transition-state theory on optB88-vdW//r²SCAN+rVV10 (no better than guessing on published processes) run on model Mo native-oxide surface (amorphous MoO3, 4.1 OH sites/nm²) with respect to amorphous SiO2 (4.1 OH sites/nm²), initial uptake of bis(cyclopentadienyl)dihydridomolybdenum with no inhibitor, P_prec = 10 Pa (remark: r2SCAN+rVV10 missed its lab check on sticking probabilities; first steps on ideal surfaces, not a film's selectivity; one patch of a glass that a learned potential made; the limits are for a further step that takes 1 s or no time; the slab has a lower form; this approach missed its lab check on selectivity; uptake on SiO2 may be too high; uptake on oxidised Mo is rough) finished: lower limit of log10 of the uptake rate on oxidised Mo over that on SiO2 (250 °C) = -8.9, lower limit of log10 of the uptake rate on oxidised Mo over that on SiO2 (350 °C) = -8.0